First-principles data

tetragonal Rh2CoFe5 (I4/mmm), under biaxial strain of -2.25% in the (001) plane by GGA-PBEsol => net magnetization 2.20 μB/atom
Pd4NiCuGa2 (P4/mmm) by HSE06 hybrid DFT => V/N 13.7 A^3/atom
In3AlN3Sb (Pm), on the lattice of Ga3AlN3Sb by HSE06 hybrid DFT => N(E) within ~0.2 eV of E_F 0.140 states/eV per atom
K2Cd (P6/mmm) by HSE06 hybrid DFT => formation energy 0.11 eV/atom
rhombohedral PdPtSb4 (R-3m) by PBEsol+DMFT => largest long-lived d-shell local moment in the paramagnetic state 0.014 Bohr magnetons, maximum short-time (τ = 0) d-shell moment 0.731 Bohr magnetons, quasiparticle mass enhancement 1.005
AlB2-type yttrium disilicide, -2% axial strain in the [0001] direction by LDA+SOC => N(E) within ~0.2 eV of E_F 0.584 states/eV per atom, average Fermi velocity 6.929 10⁵ m/s
orthorhombic PdRb2BrCl2I (Amm2) by HSE06 hybrid DFT => unit cell dimension a 4.582 angstrom, unit-cell parameter b 11.54 angstrom, lattice parameter c 9.902 angstrom, D_calc 3.521 g/cm^3, average nearest-neighbor distance 2.696 angstrom
tetragonal Al3Cr4Hf (P4/mmm), cell parameters taken from TaCr4Al3 by rVV10 => N(E) within ~0.2 eV of E_F 0.764 states/eV per atom, spin polarization P close to the Fermi level -7.60 %, maximum atom-resolved spin moment 2.364 Bohr magnetons, magnetocrystalline anisotropy energy (MAE, easy axis positive) 0.296 meV/atom, MAE density (easy axis if positive) 3.305 MJ/m³, atomic orbital magnetic moment (most magnetic element) -0.034 Bohr magnetons
hexagonal Bi2NiV6 (P-62m) by r2SCAN meta-GGA => calculated energy gap 0.00 eV
monoclinic PbGe2S3 (P2_1/m), cell parameters taken from PbGe2Se3 by HSE06 hybrid DFT => calculated smallest valence-to-conduction band gap at the same k-point 0.852 eV
monoclinic PbZrO3 (PZO) (P2_1/m), -2.4% axial strain in the [010] direction by mBJ => calculated smallest valence-to-conduction band gap at the same k-point 3.843 eV
BiSbSe3, ultrathin sheet by HSE06@PBE => IP 5.81 eV
BaAl2Ti2O8 (P-3) by r2SCAN meta-GGA => elastic Debye temperature θ_D 394.0 K
rhombohedral CrLa2MgO6 (R-3), under biaxial strain of +1.6% in the (0001) plane, other dimensions fixed by WC => N(E) within ~0.2 eV of E_F 0.544 states/eV per atom, spin polarization P close to the Fermi level 100 %, maximum atom-resolved spin moment 1.751 Bohr magnetons
rhombohedral Bi2SSe2 (R3m) by HSE06+D3(BJ) => V/N 26.4 A^3/atom
Al3In2P2Sb3 (Cm) by r2SCAN meta-GGA => formation energy -0.35 eV/atom